DFT results

Calculations on vanadium replacing titanium in cubic strontium titanium oxide (12.5% V-doped) with DFT (PBEsol) (remark: doubtful) yield a cell spin magnetic moment of 0.333 μ_B and a maximum local spin moment of 0.266 μ_B.
Calculations on Ge3C (P-3m1) with PBE+D3(BJ) yield a DOS near EF (about ±0.4 eV) of 0.143 states/eV per atom.
With DFT-LDA, we obtain for a neutral carbon interstitial defect in Nb5Te4 (I4/m) (27-atom simulation cell) a DOS near EF (about ±0.4 eV) of 0.621 states/eV per atom.
Calculations on arsenic replacing selenium in ordered MoSe0.5Te1.5 (P3m1) (1 of 4 replaced) with PET-MAD-S 1.6 (machine-learned potential) (remark: doubtful: it includes the strain energy of another functional's geometry) yield a substitutional energy of 0.89 eV.
Calculations on a slab cut parallel to the (010) plane of Be3ZnO4 (about 10 Å thick, orientation given in the ordered crystal's axes, with selenium in place of the outermost oxygen) with DFT (PBE) yield an average nearest-neighbour interatomic distance of 1.723 angstrom, a thickness between the outermost atoms of 11.53 angstrom and a separation between a replacement atom and the closest atom in the rest of the thin film of 2.319 angstrom.
Calculations on a (010)-oriented surface of ordered PbS0.6Se0.4 (Immm) (6.1 Å thick film) with PW91 yield a valence band maximum below the vacuum level of 4.47 eV.
Calculations on Ta6C2N (P312) with DFT (PBE) yield an incompressibility of 275 GPa.
With DFT (PBE), we obtain for the (10-10) surface of HfZr2N3 (P-3m1) (8.4 Å film) a DOS near EF (about ±0.2 eV) of 0.507 states/eV per atom.